Sc3PtC in Imma, no. 74 / DFT (r2SCAN) / density of states within about 0.4 eV of the Fermi level: 0.788 states/eV per atom
Fe6AlGe in P-6m2, no. 187, Mn_Fe defect (site 1 of 2), 1/18 substitution / HISS / density of states within about 0.4 eV of the Fermi level: 0.291 states/eV per atom / spin polarisation near the Fermi level: -19.57 % / net spin moment of the cell: 51.49 μB / largest spin moment on one atom: 3.880 μB
LuPdSn in P31m, no. 157, neutral Lu_i defect, supercell size: 27 atoms / DFT (r2SCAN) / largest shift of a host atom: 0.735 Å
Ba3SrLa2O6 in C2, no. 5 / DFT (PBEsol) / calculated band gap: 0.00 eV
AlBi2Se4 in Pbam, no. 55 / MACE-MPA-0 (machine-learned potential) / formation energy: -0.48 eV/atom
Hf2RuAl3 in P63/mmc, (10-10) surface, 13.6 Å film / BEEF-vdW / work function: 3.97 eV
Mg3Ir2Ag, (110) slab, thickness t ≈ 11 Å (ordered-cell indices), Pd substitution at the outermost Ag sites / HISS / density of states within about 0.2 eV of the Fermi level: 0.242 states/eV per atom
IrSnSe (010) in P21/c, no. 14, film thickness 9.5 Å / mTASK / ionization energy: 4.27 eV
Sc3Hf2NbN6 in C2/m, (010) surface, 4.7 Å film / hybrid DFT (HSE06) / calculated band gap: 0.00 eV
LaCoNiAs2 in I-4m2, no. 119 / DFT (PBEsol) / formation energy: -0.81 eV/atom
YbGd2In3 in P-3m1, no. 164 / AM05+U (remark: doubtful: it includes the strain energy of another functional's geometry) / energy of mixing from YbIn and GdIn in the Pm-3m structure: 4.990 meV/atom
ScSeS (100) in P21, no. 4, film thickness 3.7 Å / DFT (r2SCAN) / mean distance to the nearest neighbour: 2.459 Å / distance between the film's outermost nuclei: 2.602 Å / shortest distance between two atoms: 2.373 Å
Zr3RuFe2 in P4/mmm, (101) surface, 6.0 Å film / hybrid DFT (HSE06) / density of states within about 0.2 eV of the Fermi level: 0.341 states/eV per atom / spin polarisation near the Fermi level: -0.95 % / largest spin moment on one atom: 2.740 μB
YTl2GaI6 in R3, no. 146, neutral H_i defect, vs. pure elements, 30 atoms/cell / DFT (r2SCAN) / formation energy: 0.94 eV
NbOI3 in C2, no. 5, Zr_Nb defect, 1/6 substitution / hybrid DFT (HSE06) / calculated widest gap near the Fermi level: 1.333 eV / calculated gap between filled and empty levels: 0.000 eV
Hf2WIrO8 in Cmmm, no. 65, neutral V_Hf defect, vs. pure elements, 24 atoms/cell / r²SCAN+D3(BJ)-ATM / formation energy: 8.93 eV
Sn2HfF8 in C2/m, no. 12, 2D slab, 1 layer thick / rVV10 / mean electron effective mass: 0.88 m_e
IrNi3CuAl5 (110) in P4mm, no. 99, film thickness 6.2 Å / r²SCAN+rVV10 / surface energy: 1.94 J/m2
ZrPdSn (001) in Pnma, no. 62, film thickness 11.8 Å / hybrid DFT (HSE06) (remark: doubtful: it includes the strain energy of another functional's geometry) / surface energy: 1.61 J/m2
MgLa2Ga2 in P4/mbm, no. 127 / r²SCAN+SOC / density of states within about 0.4 eV of the Fermi level: 1.005 states/eV per atom
In4P3As, (11-20) slab, film thickness ~10 Å, {110}-oriented with respect to the parent cubic axes / hybrid DFT (HSE06) / ionization energy: 5.51 eV
RbCrI3 (100) in C2/m, no. 12, film thickness 20.4 Å / hybrid DFT (HSE06) / net magnetic moment: 0.80 μB/atom
Mg6Ir2Ag in P-3m1, no. 164, Cd_Mg defect (next to 4 Ir and 10 Mg), 1/24 substitution / DFT (PBEsol) / density of states within about 0.4 eV of the Fermi level: 0.387 states/eV per atom
CsAuZnTe2 in Cmme, no. 67, Hg_Au defect, 12.5% Hg doping / DFT (r2SCAN) / net spin moment of the cell: 1 μB / largest spin moment on one atom: 0.187 μB